Simulation summary

At the PBE level, Hf1 Se4 Sn1 [P$\bar{4}$m2] shows a volume of 25.8 Å³/atom.